DFT results

Calculations on cubic CdPb3O4 [#218] with r²SCAN yield an atomic volume of 17.8 Å³ per atom.
With r²SCAN, we obtain for rhombohedral Be5HgNa3K9F24 [#146] a net magnetization of 0.00 Bohr magnetons per atom.
Calculations on tetragonal ZnSiSb2 [#122] with HSEsol yield a formation energy of -0.02 eV per atom.
With HSE, we obtain for Al9O12(NO2)F2 [P1] a calculated smallest direct gap of 4.88 eV.
Calculations on trigonal Zr2CI2 [#164] with r2SCAN+D4 yield a shear modulus of 30 GPa and an E of 75 GPa.
Calculations on rhombohedral Sn3Ag3Cu3GeSi6P12 [#160] with HSE yield an atomic volume of 18.9 Å³ per atom.
Calculations on cubic PaAlBa2O6 [#225] with r²SCAN yield a net magnetization of 0.00 Bohr magnetons per atom.
Calculations on monoclinic YB3O6 [#9] (no spin) with HSE yield a calculated smallest direct gap of 7.11 eV and a volumetric mass density of 4.32 g/cm3.
Calculations on tetragonal ZnMg2N2 [#139] with r²SCAN yield a net magnetization of 0.00 Bohr magnetons per atom.
Calculations on SrNiGa6 [P4/mmm] with r²SCAN yield an atomic volume of 18.2 Å³ per atom.
With r²SCAN, we obtain for the (321) surface of cubic Zn4B6O12Se [#217] (remark: may be polar) an E_surf of 1.24 J/m^2.
With r2SCAN+rVV10, we obtain for orthorhombic SnZn2SeSCl4 [#54] an atomic volume of 25.2 Å³ per atom.
Calculations on pyrochlore Pt2Y2O7 (temperature: 300) with r²SCAN yield a lattice thermal conductivity along the c axis at 300 K (BTE, r2SCAN) of 20.99 W/m-K.
With r2SCAN+U with the gap of HSE06, with independent particles, we obtain for tetragonal CrMn2O6 [#136] an imaginary part of the film's refractive index at 365 nm of 0.92 and a refractive index n of the film at 365 nm of 3.04.
Calculations on rhombohedral Mo2WSe2S4 [#160] with HSE06+D3 yield a calculated energy gap of 1.10 eV.
Calculations on PrNiSi [I41md] with r²SCAN yield a bulk elastic modulus of 103 GPa.